DFT results

- bare Co(0001), N atom (bonded to H, C and N) of intact adsorbed 1,2,4-triazole, coverage 1.19 per nm²: r²SCAN ΔSCF on r²SCAN+rVV10 geometries (remark: not checked against measurements) core-level N 1s binding-energy shift (relative to N bonded to H, C and N in gaseous triazole, after adding the adsorbate-free surface's work function) -1.50 eV, initial-state part of the N 1s shift (relative to N bonded to H, C and N in gaseous triazole, after adding the adsorbate-free surface's work function) 1.34 eV, final-state (screening) part of the N 1s shift (relative to N bonded to H, C and N in gaseous triazole, after adding the adsorbate-free surface's work function) -2.84 eV
- the reaction IrCl(CO)3* → IrCl(CO)2* + CO* on Ir(111) precovered with 6.8 Cl per nm², 1.03 nm² cell: rev-vdW-DF2 (remark: the layer rearranges into a higher form than its reference, and a lower one may exist) Ir-C distance in the transition state (breaking bond) 2.97 Å, magnitude of the transition state's imaginary frequency (rigid slab) 132 cm-1, net Bader charge on the adsorbate in the transition state -0.03 e, zero-point correction to the forward barrier -0.01 eV
- the reaction chd* → cyclo[CH2CHCHCHCHCH]* + H* on Rh(111) precovered with 1.9 (EtCp) per nm², 1.57 nm² cell, chd: 1,3-cyclohexadiene: harmonic transition-state theory on optB88-vdW//rev-vdW-DF2 (remark: the same calculation in rev-vdW-DF2 missed its lab check on clean surfaces' barriers; any barrier to entering the layer is left out; may be too fast, as any rise to the separated fragments isn't counted) log10 of the reaction probability per collision from the gas (300 °C, if the layer doesn't block it) 0.0
- α-cristobalite SiO₂(101) slab bearing 4.9 single silanols (≡Si-OH) per square nanometer of surface, gain peak (mostly the O-H stretch of weakly hydrogen-bonded OH bonded to Si; the highest in wavenumber of 3 such) in the infrared difference spectrum (after less before, reacting groups only, field normal to the surface, 20 cm-1 line width) of the step Hf-O-H* + ZrCl4 → Hf-O-ZrCl3* + HCl (earlier: HfCl4 binds at O-H and loses Cl as HCl, then H2O replaces the grafted group's Cl with OH, releasing HCl (three times)), 1.6 nm² per periodic cell: r²SCAN+rVV10 (remark: not checked against measurements; the product may have lower forms) infrared intensity gained (per cell, as that of one line of the same height) 11 km/mol
- pristine tungsten (110) substrate, O atom (bonded to C, and to 2 W of the surface) of intact adsorbed CF3COOH, surface concentration Γ = 0.88 nm⁻²: r²SCAN on r²SCAN+rVV10 geometries Bader charge of O (ground state) -1.16 e, Bader charge of O (with the core hole, counting its charge) -0.75 e, adsorbate's gain of Bader electrons with the core hole (which overstates the charge transfer) 0.56
- 6-cation-layer rutile (P42/mnm) TiO₂(101) slab in vacuum, 1 O per face swapped for 2 Cl each, both faces, 2×1 cell of area 50 Å²: r²SCAN+rVV10 (remark: the same calculation in HSE06 missed its lab check; the k-mesh can miss a band edge) ionisation energy (from the bulk band edge, mean of both faces) 8.09 eV
- amorphous In-Zn mixed oxide with a molar In-to-Zn ratio of 1:5, O atom (bonded to 2 In and 1 Zn; 3.19 Å from the defect) at an O vacancy holding two H (charge 0; as two H on metals; the missing O was bonded to 2 In and 2 Zn; nearest metals Zn at 1.9 Å, In at 2.2 Å, In at 2.5 Å, Zn at 2.7 Å and Zn at 3.6 Å): DFT-r2SCAN (remark: such values missed their lab check; a learned potential made the glass) quadrupole coupling C_Q of ¹⁷O 5.02 MHz, field-gradient asymmetry η 0.39
- intermediate of the gas-phase silylation Ir(hfac)(CO)2 + SiH4 → Ir(SiH3)(CO)2 + Hhfac, singlet, whose only reacting bonds are the old Ir-O and the new Ir-Si; Hhfac: hexafluoroacetylacetone (enol), hfac: hexafluoroacetylacetonate: ωB97X-D3(BJ) entropy at 298 K and 1 bar relative to the separated reactants -131.2 J/(mol K), Ir-H distance (additional bond between the two reactants) 1.61 Å, Ir-H Mayer bond order (additional bond between the two reactants) 0.82, total Hirshfeld charge on the first reactant's atoms 0.09 e